{"compound": "Ba2Au", "space_group": "I4/mmm", "system": "Ca substituting for Ba, 1 in 18", "method": "PBEsol", "electronic density of states near the Fermi level (within about 0.4 eV) [states/eV per atom]": 0.874}
{"compound": "HfIrAl2", "space_group": "Cmcm", "system": "Au substituting for Ir, 1 in 8", "method": "r2SCAN+rVV10", "electronic density of states near the Fermi level (within about 0.4 eV) [states/eV per atom]": 0.353}
{"compound": "Ir7CdV8", "space_group": "I4mm", "system": "middle pair", "method": "PBEsol", "electronic density of states near the Fermi level (within about 0.4 eV) [states/eV per atom]": 0.958}
{"compound": "FeMnBaAs2", "space_group": "I-4m2", "system": "neutral As vacancy defect (VAs), 25-atom cell", "method": "r2SCAN+rVV10", "electronic density of states near the Fermi level (within about 0.4 eV) [states/eV per atom]": 0.577, "near-E_F spin polarization [%]": -15.48, "cell spin magnetic moment [Bohr magnetons]": 36.9, "largest atomic spin magnetic moment [Bohr magnetons]": 4.132}
{"compound": "Ga2Ti5N3", "space_group": "R-3m", "system": "neutral Ti vacancy defect (VTi) (site 3 of 3), 40-atom cell", "method": "PBEsol", "electronic density of states near the Fermi level (within about 0.4 eV) [states/eV per atom]": 0.420}
{"compound": "Pd8AuSn2", "space_group": "Immm", "method": "LDA", "electronic density of states near the Fermi level (within about 0.4 eV) [states/eV per atom]": 0.455}
{"compound": "Sc6ZnTe2", "space_group": "P-62m", "method": "vdW-DF-cx", "electronic density of states near the Fermi level (within about 0.4 eV) [states/eV per atom]": 1.180}
{"compound": "Ti3Mo2Al", "space_group": "P4/mmm", "method": "HSE06", "electronic density of states near the Fermi level (within about 0.4 eV) [states/eV per atom]": 0.760}
{"compound": "SnSc3N2", "space_group": "P63/mmc", "system": "P substitutional on N (PN), 1 in 12", "method": "HSEsol", "electronic density of states near the Fermi level (within about 0.4 eV) [states/eV per atom]": 0.193}
{"compound": "La3PSe2", "space_group": "C2/m", "method": "r2SCAN+SOC", "electronic density of states near the Fermi level (within about 0.4 eV) [states/eV per atom]": 0.456}
{"compound": "Nb3Cr", "space_group": "Fm-3m", "method": "r2SCAN", "electronic density of states near the Fermi level (within about 0.4 eV) [states/eV per atom]": 1.238}
{"compound": "Pt3Pd13", "space_group": "Amm2", "method": "HISS", "electronic density of states near the Fermi level (within about 0.4 eV) [states/eV per atom]": 1.148}
{"compound": "ZrHfAsP", "space_group": "P-3m1", "system": "neutral P-on-As antisite defect (PAs), 32-atom cell", "method": "HSE06", "electronic density of states near the Fermi level (within about 0.4 eV) [states/eV per atom]": 0.222}
{"compound": "GaCu3Sr4", "space_group": "Pmm2", "system": "Sn substitutional on Cu (SnCu) (site 2 of 3), 1 in 12", "method": "PBEsol", "electronic density of states near the Fermi level (within about 0.4 eV) [states/eV per atom]": 0.647}
{"compound": "InAl2GaCo3", "space_group": "C2/m", "method": "vdW-DF2", "electronic density of states near the Fermi level (within about 0.4 eV) [states/eV per atom]": 0.552, "near-E_F spin polarization [%]": 3.55, "largest atomic spin magnetic moment [Bohr magnetons]": 0.310}
{"compound": "Ta2CSe2", "space_group": "C2/m", "method": "vdW-DF-cx", "electronic density of states near the Fermi level (within about 0.4 eV) [states/eV per atom]": 0.212}
{"compound": "V2RhGa", "space_group": "I4/mmm", "system": "Zn substituting for Ga, 1 in 8", "method": "r2SCAN", "electronic density of states near the Fermi level (within about 0.4 eV) [states/eV per atom]": 0.684}
{"compound": "Al4Ti3C6", "space_group": "R-3m", "system": "O substituting for C (next to 3 Al and 3 Ti), 4.17% O", "method": "HSE06", "electronic density of states near the Fermi level (within about 0.4 eV) [states/eV per atom]": 0.113}
{"compound": "Sc10As3Se3", "space_group": "P-62m", "method": "r2SCAN+SOC", "electronic density of states near the Fermi level (within about 0.4 eV) [states/eV per atom]": 0.670}
{"compound": "CuYMg", "space_group": "P-62m", "system": "Lu substitutional on Y (LuY), 16.7% Lu", "method": "OFR2", "electronic density of states near the Fermi level (within about 0.4 eV) [states/eV per atom]": 0.807}
{"compound": "CoGe", "space_group": "R-3m", "method": "r2SCAN", "electronic density of states near the Fermi level (within about 0.4 eV) [states/eV per atom]": 0.316, "near-E_F spin polarization [%]": 10.69, "largest atomic spin magnetic moment [Bohr magnetons]": 0.980}
{"compound": "Ru2B3", "space_group": "P63/mmc", "system": "Na substituting for Ru, 1 in 16", "method": "r2SCAN+D3(BJ)", "electronic density of states near the Fermi level (within about 0.4 eV) [states/eV per atom]": 0.194}
{"compound": "Co4Zr3Ge4", "space_group": "C2/m", "method": "PBEsol", "remark": "doubtful: it relaxed to a cell whose proportions differ from the given one's by over 8%", "electronic density of states near the Fermi level (within about 0.4 eV) [states/eV per atom]": 0.743}
{"compound": "Cu4SrAs2", "space_group": "P42/mnm", "system": "neutral Cu vacancy defect (VCu), 28-atom cell", "method": "HSE06", "electronic density of states near the Fermi level (within about 0.4 eV) [states/eV per atom]": 0.159}
{"compound": "Ga3Zn4Ba2Ge", "space_group": "C222", "system": "neutral Ge-on-Ga antisite defect (GeGa) (5-fold site), 30-atom cell", "method": "HSE06", "electronic density of states near the Fermi level (within about 0.4 eV) [states/eV per atom]": 0.345}
{"compound": "Al6Cu3Sr2", "space_group": "P31m", "system": "neutral interstitial N (N_i), 33-atom cell", "method": "r2SCAN", "electronic density of states near the Fermi level (within about 0.4 eV) [states/eV per atom]": 0.396}
{"compound": "TiNi9Sb2", "space_group": "P4/mmm", "method": "N12", "electronic density of states near the Fermi level (within about 0.4 eV) [states/eV per atom]": 0.631}
{"compound": "CeZn5", "space_group": "P6/mmm", "system": "neutral H interstitial, 36-atom cell", "method": "PBEsol", "remark": "doubtful", "electronic density of states near the Fermi level (within about 0.4 eV) [states/eV per atom]": 1.598, "near-E_F spin polarization [%]": 40.64, "cell spin magnetic moment [Bohr magnetons]": 3.077}
{"compound": "PtV15", "space_group": "Pm-3m", "method": "r2SCAN+SOC", "electronic density of states near the Fermi level (within about 0.4 eV) [states/eV per atom]": 1.313}
{"compound": "PbTi2N", "space_group": "R-3m", "method": "LDA", "electronic density of states near the Fermi level (within about 0.4 eV) [states/eV per atom]": 0.634}
{"compound": "Ag4In19Pb", "space_group": "Cm", "method": "HSE06", "electronic density of states near the Fermi level (within about 0.4 eV) [states/eV per atom]": 0.381}
{"compound": "IrTiSi", "space_group": "P-6m2", "method": "LDA", "electronic density of states near the Fermi level (within about 0.4 eV) [states/eV per atom]": 0.659}